Computed values

compound & space group & case & functional & calculated bandgap energy [eV] & observed \\
\hline
SrCaO2 & R-3m & +2.4% uniaxial strain along [0001] & HSE06+D4 & 4.92 & - \\
Li$_{2}$HOI & Pnma, No. 62 & - & PBE & 4.34 & - \\
WMoO$_{6}$ & Imma, No. 74 & ε$_{biax}$ = +3% in the (001) plane & HSE06@PBE & 1.72 & - \\
TaVCo$_{6}$ & P-6m2, No. 187 & - & r2SCAN & 0.00 & - \\
Ge$_{2}$ZrSnO$_{6}$ & P4/mmm, No. 123 & - & r2SCAN & 1.82 & - \\
Sn4C3Ge & P3m1 & -1% uniaxial strain along [1-100] & rev-vdW-DF2 & 0.00 & - \\
silicon ditelluride & - & nanosheet & HSE06 & 0.00 & - \\
SnGeSi10 & Cm & -3.6% biaxial strain in the (010) plane & LDA & 0.00 & - \\
BaTiO3 & Amm2 & +3% biaxial strain in the (001) plane & PBE0 & 4.25 & unstrained BaTiO3 (tetragonal, P4mm): band gap = 3.3 eV \\
LaYAl$_{2}$O$_{6}$ & R32, No. 155 & - & r2SCAN & 5.17 & - \\
S & P3221 & -3% uniaxial strain along [1-100] & PBE & 1.63 & unstrained S (Fddd): band gap = 2.65 eV (298 K) \\
GdCuGa$_{2}$ & Cmmm, No. 65 & - & PBE & 0.00 & - \\
Ba7CaZr8O24 & Pm-3m & - & HSE06@PBE & 5.01 & - \\
Mg$_{3}$ZnO$_{4}$ & Pm-3m, No. 221 & - & WC & 2.24 & - \\
dipotassium telluride & Fm-3m, No. 225 & under 3 GPa & GW (G0W0 from LDA) & 3.94 & - \\
HfZr$_{2}$TiO$_{8}$ & C222, No. 21 & ε$_{biax}$ = -3% in the (001) plane, all other strains zero & LDA & 3.04 & - \\